Compound  Symmetry  Method  Volume per atom [Å³ per atom]
Th2HfZr3Se6S6  P-1, #2  r2SCAN+rVV10  25
Cu3PtO4  Pmna, #53  r2SCAN+U+rVV10  11
Na4WSe4S  P21  r²SCAN  29
CuRuO5  P-1, #2  r2SCAN+rVV10  11